First-principles data

Calculations on a Cl atom (in Cl4Ta; bonded to Ta, and to 2 Co of the surface; one of 2 alike) of the adsorbed product of the step TaCl5 → TaCl4* + Cl* on clean (0001) surface of cobalt (adsorbed at an areal density of 1.19/nm²) with RPBE ΔSCF on r2SCAN+rVV10 geometries (remark: its lab check passed, but had no case like this; the product may have lower forms) yield a Cl 2p3/2 BE (vs. EF, one-point calibration to experiment) of 199.00 eV. Calculations on a Cl atom (bonded to Al, and to Al of the surface) of intact adsorbed AlMe2Cl on partially F-terminated AlN(0001) (three F to every four top Al atoms) (adsorbed at an areal density of 1.00/nm²) with HSE06 ΔSCF on r2SCAN+rVV10 geometries (remark: its lab check passed, but had no case like this; the slab has an unscreened polarization field; the slab's own field lowers the top's lines by roughly 0.55 eV against the substrate's; at best metastable, as a reacted form is lower; a bond of the surface opens) yield a BE(Cl 2p3/2) relative to E_vac of the surface prior to adsorption (single-line experimental calibration) of 206.24 eV.